r²SCAN gives Ca2MgTe2S [Immm] a volume of 27.7 Å³ per atom. CAM-B3LYP predicts that Li1 Na2 Sb1 Se4 [I-4, No. 82] (cell parameters taken from Na<sub>2</sub>LiPSe<sub>4</sub>) has a computed smallest direct gap of 4.953 eV. PBEsol gives CaAl2Cu4 [I4/mmm] a bulk modulus of 103 GPa. PET-OMAD-S (machine-learned potential) predicts that Al2 B2 Ga1 P5 [Cm, No. 8] has a volume of 16.3 Å³ per atom. HSE06 gives Cl4 Mg1 Tl2 [C2/m, No. 12] a computed band gap of 4.17 eV. LDA gives Bi1 Cu3 S4 [I-42m, No. 121] a density of states within about 0.2 eV of the Fermi level of 0.622 states/eV per atom. r²SCAN predicts that Br6 Na1 Rb1 Te1 [P312, No. 149] (remark: without LO-TO splitting) has a highest zone-center phonon of 198 cm⁻¹. r2SCAN+D3(BJ) predicts that Hf1 S5 Se1 Ti2 [P3m1, No. 156] has a lowest optical phonon at the zone centre (negative if imaginary) of 23.78 cm⁻¹. PBEsol gives Ba1 O4 Sr3 [Pm-3m, No. 221] (at a pressure of 8 GPa) a lowest optical phonon at the zone centre (negative if imaginary) of 55.97 cm⁻¹. LDA predicts that ZrGe (zirconium monogermanide) [Cmcm, No. 63] (-1.5% equibiaxial strain in (001)) (remark: without LO-TO splitting) has a highest zone-center phonon of 263 cm⁻¹. LDA predicts that AgTaO<sub>3</sub> (silver tantalate) [R-3, No. 148] has a computed smallest direct gap of 2.103 eV. mBEEF predicts that Co1 Ta2 W1 [Fm-3m, No. 225] (cell parameters taken from Ta<sub>2</sub>WRu) has a magnetic moment of 0.31 μB per atom. PBEsol+D3(BJ) predicts that KNa2Bi [Fm-3m] has a bulk modulus of 21 GPa. rVV10 predicts that Ir2 S1 Se5 Zr1 [Cm, No. 8] (at a pressure of 1.5 GPa) has a density of states within about 0.2 eV of the Fermi level of 0.509 states/eV per atom. r²SCAN gives Mg1 Se2 Zn1 [R3m, No. 160] (-2.4% equibiaxial strain in (0001)) a computed band gap of 2.31 eV. MS0 gives La1 P1 Se1 Sr1 [R3m, No. 160] a volume of 29.7 Å³ per atom.